{"formula": "HfZrSiGeO8", "sg": "Pm, No. 6", "xc": "r2SCAN+D3(BJ)", "energy of mixing ΔE_mix (reference states: HfZrSi2O8 and HfZrGe2O8, both in space group Pm) [meV atom⁻¹]": 13.37}